Simulation summary

According to r2SCAN, one N atom replacing one O atom in a-Ga$_2$O$_3$ (at the oxygen site whose three bonds to gallium measured 1.90, 1.90 and 1.98 Å before defect formation) (remark: a learned potential made the glass; not checked against measurements, and a related check on crystals missed; one site in one model) has a reaction energy of filling the O vacancy (negative if favourable) (from ½N2, charge 0 when empty and -1 when filled, Fermi level at the conduction band minimum) of -1.25 eV and a reaction energy of filling the O vacancy (negative if favourable) (from ½N2, charge +2 when empty and -1 when filled, Fermi level at the conduction band minimum) of -1.93 eV.
According to r²SCAN+rVV10, one NO molecule in amorphous hydrogenated silicon carbide (a-SiC:H) containing 42 at.% hydrogen (Si$_{40}$C$_{44}$H$_{60}$ model) (most stable site in a single supercell, center 2.46 Å from the nearest unperturbed host atom, shortest guest–host distance d(O–H) = 2.46 Å, static) (remark: the glass is a bond-switching model; the search can miss sites where the gas takes an electron or reacts) has a Bader charge of the molecule of -0.05 e, a share of the free molecule's spin that stays on it of 0.97, a bond length in the molecule of 1.167 Å, a largest displacement of an atom of the glass of 0.12 Å and a strain energy of the glass of 0.01 eV.
At the RPBE + transition-state theory with r²SCAN vibrations level, niobium disilicide (P6$_2$22) (Si-rich by 0.2 at.%) (remark: the same calculation in r2SCAN missed its lab check on diffusion in compounds; a lower path may exist) shows a Arrhenius activation energy at 300 °C of the net-transport (not tracer) diffusivity of Si (in the basal plane) of 2.68 eV, a log10 of the net-transport (not tracer) diffusivity of Si in cm²/s at 100 °C (in the basal plane) of -38.0, a log10 of the net-transport (not tracer) diffusivity of Si in cm²/s at 300 °C (in the basal plane) of -25.3 and a log10 of the net-transport (not tracer) diffusivity of Si in cm²/s at 400 °C (in the basal plane) of -21.8.
According to rev-vdW-DF2, the loss of one H atom from adsorbed CNC(CH3)NC to the Co(0001) surface, leaving CNC(CH2)NC* and H* has a C-H distance in the transition state (breaking bond) of 1.53 Å, a magnitude of the transition state's imaginary frequency (rigid slab) of 982 cm-1, a net Bader charge on the adsorbate in the transition state of -1.34 e and a zero-point correction to the forward barrier of -0.16 eV.
According to HSE06, a chromium dopant on a gallium site in IGZO (P2/m) (Ga and Zn ordered in rows, charge +2, spin 1/2, about Cs symmetry, nucleus: Cr with 5 O at 1.63 to 2.15 Å, part of the defect and with the most spin) (remark: transition-metal guests' couplings missed their lab check; the orbital term is left out, and may be large) has a principal ⁵³Cr hyperfine value (smallest in size) of -0.60 MHz, a principal ⁵³Cr hyperfine value (middle in size) of -2.78 MHz, a principal ⁵³Cr hyperfine value (largest in size) of 79.4 MHz and a core-polarization part of the isotropic ⁵³Cr hyperfine coupling of 56.8 MHz.
According to B2GP-PLYP-D3(BJ)//ωB97X-D3(BJ), the gas-phase ion-pair formation e⁻ + ZrCl3(NCO) → ZrCl2(NCO)⁺ + Cl⁻ + e⁻ (remark: not checked against measurements) has a thermochemical threshold energy at 0 K of 9.07 eV.
According to rev-vdW-DF2, Ir(211) with adsorbed CCHCHC (remark: this method missed its lab check) has a formation energy (against CH4(g) and H2(g)) of 3.72 eV.
According to scalar-relativistic MP2, an isolated pair of neutral Ni and Mo atoms (lowest electronic state found, spin-unrestricted) (remark: unlike r2SCAN's) has a net number of unpaired spins (2.2 Å apart) of 6.